{"formula": "otherwise H-terminated Si(001)-2×1", "case": "band of the umbrella of GeH3 bonded to Ge (one mode per cell) at the reacting site after the step GeH4(g) → GeH3* + H* (at the two atoms of one dimer (bare Si and bare Ge)), cell covering 2.4 square nanometres", "xc": "DFT-PBEsol", "remark": "not checked against measurements; the product may have lower forms; rough, from few k-points", "IR band intensity per simulation cell (sum over both field directions parallel to the surface) [km/mol]": 150}
{"formula": "non-crystalline HfO2 with 6.7 surface OH groups per square nanometer", "case": "pinacolborane adsorbed, cell footprint 1.19 nm²", "xc": "r2SCAN+rVV10", "remark": "includes a surface proton's move; one patch of a glass that a learned potential made", "shift in the slab cell's dipole moment caused by adsorption (positive end towards vacuum counted as positive) [e Å]": 0.24, "ZPE correction to E_ads [eV]": 0.05}
{"formula": "F in place of one Ti atom 4.2 Å below the TiN(100) surface", "case": "off-site relaxation of F", "xc": "BEEF-vdW on rescaled rev-vdW-DF2 geometries", "remark": "the same calculation in rev-vdW-DF2 missed its lab check on pure metals; run without spin, though it may be magnetic", "substitution energy of F for Ti (F referenced to gas-phase HF minus ½ H2, Ti to solid Ti) [eV]": 5.98}
{"formula": "a free-standing (010) film of 6 cation layers cut from monoclinic (P21/c) Hf0.5Zr0.5O2", "case": "Hf and Zr in alternate planes, 2×1 cell, bare", "xc": "r2SCAN+rVV10", "remark": "not checked against measurements; the k-mesh can miss a band edge", "ionization energy averaged over both surfaces [eV]": 8.25, "average electron affinity (EA) of the top and bottom surfaces [eV]": 4.14, "theoretical energy band gap (counting any surface states) [eV]": 4.11}
{"formula": "monoclinic ZrO2", "sg": "#14", "case": "Ru_Zr, total magnetic moment 0 μB for q = -2 and 1 μB for q = -3", "xc": "DFT-r2SCAN", "remark": "a lower electronic state was found; one charge is never the lowest (negative U); one vibration describes it poorly; one charge would lose its carrier to a band; the host also self-traps holes; such barriers missed their lab check, and real ones can be far lower", "classical activation energy for hole capture at charge -3, from the CC diagram [eV]": 1.80}
{"formula": "two-atom system of uncharged F and Cl in free space", "case": "stationary Cl atom bombarded by F at the stated lab energy, classical treatment, repulsive wall only, lowest state found", "xc": "scalar-relativistic r2SCAN", "remark": "not checked against measurements", "nuclear stopping cross-section εn at an incident energy of 154 eV [eV Å²]": 144, "nuclear stopping cross-section εn at an incident energy of 461 eV [eV Å²]": 260, "nuclear stopping cross-section εn at an incident energy of 1536 eV [eV Å²]": 385, "nuclear stopping cross-section εn at an incident energy of 4608 eV [eV Å²]": 459}
{"formula": "cubic CdTe", "sg": "#216", "case": "30° Shockley partial dislocation, Burgers vector 1/6⟨112⟩, line along ⟨110⟩, glide plane (111), core structure: glide set, unreconstructed, dipole array with cores 22 Å apart", "xc": "DFT-r2SCAN", "remark": "not checked against measurements", "lower end of the bond-angle range at the Cd core [°]": 93, "widest bond angle at the cadmium core [°]": 125, "lower bound of the signed atomic volume change (Voronoi, vs. bulk) at the cadmium core [%]": -2.0, "maximum change in atomic Voronoi volume relative to bulk at the Cd core [%]": 15.5}
{"formula": "amorphous InGaZnO4", "case": "O atom (bonded to 2 Ga and 1 Zn; 2.96 Å from the defect) at an O vacancy (charge 0; the missing O was bonded to 1 In, 1 Ga and 1 Zn; nearest metals In at 1.6 Å, Ga at 1.7 Å, Zn at 2.2 Å, Zn at 3.0 Å and Ga at 3.6 Å)", "xc": "DFT-r2SCAN", "remark": "not checked against measurements; a learned potential made the glass; with the core hole its sign may differ", "initial-state O 1s core-level shift (CLS) from the mean O binding energy in the defect-free film [eV]": 0.03, "O 1s BE shift (initial state only, same atom, defective minus pristine) [eV]": 0.03}
{"formula": "AlCl3* on Al/Ni-terminated NiAl(110) precovered with 7.5 Cl*/nm²", "case": "0.94 nm² of surface per periodic cell", "xc": "r2SCAN+rVV10//rev-vdW-DF2", "remark": "the same calculation in rev-vdW-DF2 missed its lab check on clean surfaces; the layer rearranges into a higher form than its reference, and a lower one may exist; an adsorbed state may be short-lived", "adsorption energy E_ads (negative = bound) [eV]": -0.63, "adsorption energy difference from the bare surface (positive if weaker) [eV]": 1.20}
{"formula": "zinc blende Al0.75Sc0.25N with P on 8.33% of the anion sites", "case": "stress-free, one quasi-random Al36Sc12P4N44 cell", "xc": "DFT (LDA)", "remark": "not checked against measurements", "a-axis length [angstrom]": 4.538}
{"formula": "monolayer penta-PdSe2 (free-standing) containing Ir_Pd", "xc": "DFT-HSE06", "remark": "a hybrid suits the metal reservoir poorly; a lower bound, as the guest's own compounds aren't counted; not checked against measurements", "formation energy of the neutral defect under Se-rich conditions, with μ_Ir referenced to fcc Ir [eV]": 0.16, "formation energy of the neutral defect under Pd-rich conditions, with μ_Ir referenced to fcc Ir [eV]": 1.46}
{"formula": "surface reaction CH3CH2CH_ads → CH3CH2C_ads + H_ads on NiSi(111), Ni/Si termination", "xc": "rev-vdW-DF2", "remark": "this method missed its lab check", "intrinsic activation energy of the surface step, from the adsorbed reactant [eV]": 1.16}
{"formula": "gas-phase dissociation MoO2Cl(OMe)⁺ → MoO2Cl⁺ + OCH3", "xc": "ωB97M-V//ωB97X-D3(BJ)", "remark": "not checked against measurements", "ΔE of dissociation at 0 K [eV]": 2.73}
{"formula": "bare W(110) slab", "case": "reaction CF3COOH → C2OF3* + O* + H* (in which further bonds part too), cell footprint 1.13 nm²", "xc": "r2SCAN+rVV10", "net Bader charge of the reacting H atom at the TS [e]": 0.16}
{"formula": "dissociation of adsorbed HCOO into adsorbed CO2 and H on Mo(111)", "xc": "harmonic transition-state theory on rev-vdW-DF2", "remark": "this method missed its lab check on barriers; the path may rise further; only an estimate, as no saddle converged", "log10 of the rate constant of the forward reaction in s⁻¹ at 200 °C": 8.9, "log10 of the rate constant of the forward reaction in s⁻¹ at 300 °C": 9.5, "log10 of the rate constant of the forward reaction in s⁻¹ at 400 °C": 9.9, "log10(k_rev/s⁻¹) at 300 °C, per site at unit coverages": 5.4}
{"formula": "HCOOH adsorbed on amorphous SiO2 with 4.1 OH per nm²", "case": "coverage 0.69 per nm², intact", "xc": "r2SCAN+rVV10", "remark": "one small patch, and a learned potential made the glass; the surface is metastable, as it has a lower form", "Bader charge on the adsorbate (net, positive for electron loss) [e]": 0.01, "ΔE_vac on adsorption [eV]": 0.21}
{"formula": "2H-WSe2", "case": "H_i", "xc": "DD-RSH-CAM", "remark": "not checked against measurements", "transition level ε(+/0) measured from the VBM [eV]": 1.14, "transition level ε(+/0) measured down from the CBM [eV]": 0.37}
{"formula": "gaseous GaH3(NMe3)", "case": "name: trihydrido(trimethylamine)gallium", "xc": "ωB97M-V//ωB97X-D3(BJ)", "remark": "not checked against measurements", "IP_vert [eV]": 9.80, "adiabatic IE [eV]": 8.72}
{"formula": "transition state for diffusion of N into the Si-terminated C54-TiSi2(111) surface", "case": "axes a < b < c, 1.5 N atoms/nm², between its most stable site on the surface and that up to 2.15 Å deep", "xc": "rev-vdW-DF2", "remark": "the clean surface is partly reconstructed", "frequency ν of the softer of the two N vibrations perpendicular to the diffusion path, host held fixed [cm-1]": 381, "N local vibrational mode (LVM) frequency, higher of two normal to the migration path, host frozen [cm-1]": 603}
{"formula": "wurtzite AlN with Mg on 16.7% of the cation sites and Ta on 8.33% of the cation sites", "case": "stress-free, one quasi-random Al36Mg8Ta4N48 cell, single domain", "xc": "DFT (LDA)", "remark": "not checked against measurements", "elastic stiffness constant C11 [GPa]": 331, "elastic stiffness constant C12 [GPa]": 138, "elastic stiffness constant C13 [GPa]": 118, "elastic stiffness constant C33 [GPa]": 270, "elastic stiffness constant C44 [GPa]": 99}
{"formula": "antiparallel bilayer of GaSe-type AlTe on InSe sliding from AbbA BaaB to AbbA CbbC stacking", "case": "stacking sequence read from the bottom up, capital letters denote anions, lattice-matched by strain", "xc": "DFT (LDA)", "remark": "not checked against measurements", "peak interlayer shear stress (out of AbbA CbbC stacking) [MPa]": 361}
{"formula": "the reaction COH* → CO* + H* on Ir(211)", "xc": "harmonic transition-state theory on r2SCAN+rVV10//rev-vdW-DF2", "remark": "the same calculation in rev-vdW-DF2 missed its lab check on barriers", "log10 of the rate constant of the forward reaction in s⁻¹ at 200 °C": 9.7, "log10 of the rate constant of the forward reaction in s⁻¹ at 300 °C": 10.2, "log10 of the rate constant of the forward reaction in s⁻¹ at 400 °C": 10.6, "log10(k_rev/s⁻¹) at 300 °C, per site at unit coverages": -2.5}
{"formula": "Ge(100)-(2×1), with one OH and one H on each dimer, and every OH on the same side of the row", "case": "band of the N-C stretch of CH3 bonded to N (mixed with the skeletal bend at Hf bonded to three N and O; N-C stretch of CH2 bonded to C and N; the higher in wavenumber of 2 such; 3 modes per cell) at the reacting site after the step O-H* + Hf(NEtMe)4 → O-Hf(NEtMe)3* + HNEtMe, 1.3 nm² cell", "xc": "rev-vdW-DF2", "remark": "the product may have lower forms", "intensity-weighted centroid of the harmonic frequencies [cm-1]": 1122}
{"formula": "the reaction Ta(CH3O)2(NH)* → Ta(CH3O)(NH)* + CH3O* on N-terminated ε-TaN(10-11)", "xc": "harmonic transition-state theory on optB88-vdW//rev-vdW-DF2", "remark": "the same calculation in rev-vdW-DF2 missed its lab check on barriers; an earlier saddle may be higher", "log10 of the rate constant of the forward reaction in s⁻¹ at 200 °C": 0.6, "log10 of the rate constant of the forward reaction in s⁻¹ at 300 °C": 2.8, "log10 of the rate constant of the forward reaction in s⁻¹ at 400 °C": 4.4, "log10(k_rev/s⁻¹) at 300 °C, per site at unit coverages": 3.8}
{"formula": "one gallium atom on an unsupported 1T-phase TiS2 monolayer with one sulfur vacancy on the upper side", "xc": "rev-vdW-DF2 on r2SCAN+rVV10 geometries", "remark": "the same calculation in r2SCAN+rVV10 missed its lab check", "E_sheet + E_free atom − E_sheet+atom at the most stable site [eV]": 2.87, "ΔETS for atom permeation, referenced to the gas-phase atom [eV]": -0.52, "most favourable site energy, adatom on the perfect sheet taken as zero [eV]": 0.07, "transition-state energy for passing through the sheet, relative to an adatom on the pristine sheet [eV]": 2.43}
{"formula": "interstitial oxygen in amorphous indium gallium zinc oxide (In:Ga:Zn = 1:1:2)", "case": "at a site where it rests at charge 0 as a peroxide ion, with O bonded to Ga at 1.97 Å, Ga at 2.05 Å, and O bonded to Ga at 1.92 Å, Zn at 1.95 Å, Fermi level at the conduction band minimum, against ½O2", "xc": "DFT-HSE06", "remark": "a learned potential made the glass; not checked against measurements, and a related check on crystals missed; one site in one model; includes a lasting rearrangement of the glass", "formation energy at charge -2 [eV]": -0.71}
{"formula": "reaction SiCH3* → CH3* + Si* on Si-terminated MnP-type RhSi(011) (axes b < a < c)", "xc": "optB88-vdW//rev-vdW-DF2", "remark": "not checked against measurements", "energy of reaction with all species adsorbed separately [eV]": -0.26}
{"formula": "cubic InP", "sg": "#216", "case": "interstitial sodium at an intrinsic stacking fault on the (111) plane, charge q = +1, vs. its ground-state bulk site on the polar fault's lower-energy side", "xc": "PBEsol on rescaled r2SCAN geometries (VASP)", "remark": "not checked against measurements; uncertain by about 0.005 eV from the potential step across the fault", "relative energy of the site coordinated by 3 P and 3 In atoms, 1.7 Å from the fault centre towards the cation-terminated face [eV]": -0.293}
{"formula": "alpha-Ti", "case": "Al–vacancy pair moving on the Ti sublattice, path: the lowest for long-range travel within one plane", "xc": "DFT-r2SCAN", "remark": "a rival form or path lies close; the same calculation in PBEsol missed its lab check", "lowest principal component of the activation elastic dipole tensor, transition state minus the orientation average of the ground state (positive if the crystal expands) [eV]": -4.8, "intermediate principal value of the saddle-point elastic dipole tensor relative to the orientation-averaged ground state (positive = expansive) [eV]": -1.3, "maximum eigenvalue of the elastic dipole difference P_saddle − ⟨Pgs⟩, with ⟨ ⟩ the average over orientations (positive = expansive) [eV]": 9.0}
{"formula": "fourth transition state in the aqueous cleavage of the Si-O bond of SiF3-OB(OH)3⁻ (a cluster model of borosilicate glass) by HF", "case": "3 further explicit waters, etchant at 1 mol/L, associative path; at this point: H transfer", "xc": "B3LYP-D4/C-PCM", "Si–O_LG distance (LG: leaving group) [angstrom]": 1.857, "imaginary frequency (absolute value) [cm-1]": 611}
{"formula": "CH3CHCH2(ads) → CH3CCH2(ads) + H(ads) on Al-terminated θ-phase CuAl2(001)", "xc": "RPBE//rev-vdW-DF2", "remark": "not checked against measurements", "energy of reaction with all species adsorbed separately [eV]": 0.22}
{"formula": "reaction RuCp2* → Ru(Cp)* + (Cp)* on Ru(0001) precovered with 10.1 H per nm²", "case": "1.59 nm² of surface per periodic cell", "xc": "RPBE//rev-vdW-DF2", "remark": "the search may have missed a lower arrangement of the layer; DFT didn't follow the whole path; the clean surface's value is doubtful", "coverage-induced shift of the transition-state energy from its clean-surface value, both relative to the gas phase [eV]": 0.58}